ordered In0.75Al0.25P0.5As0.5 (space group Cm, #8), -2% (001) biaxial strain; DFT (PBEsol); electron effective mass 0.06 m_0
InTe, sheet, on the lattice of InSe; PBEsol+D3(BJ) (remark: doubtful); electron effective mass 0.32 m_0
rutile TiO2 (space group P42/mnm), -2.4% uniaxial strain along [001], other dimensions held; GFN1-xTB (tight binding); electron effective mass 1.09 m_0; vs observed: unstrained TiO2 (anatase, I41/amd): electron mass 1 m_e (single crystal)
PbAs2S4 (space group Pnma, #62), at 4 GPa; DFT (LDA); electron effective mass 0.25 m_0